TaNb2AlB8 (P6/mmm), C substituting for B (site 2 of 2), 1 in 32 by r²SCAN => ΔE_sub 1.92 eV
MgIn2 intermetallic (#15), Cu_{Mg} defect, 1/8 substitution by GGA-PBEsol => length of lattice vector a 6.416 Å, length of lattice vector b 6.408 Å, c 13.83 Å, doped-site bond distance d_avg, averaged over the 12 nearest neighbours 3.133 Å, volume change per atom -2.057 %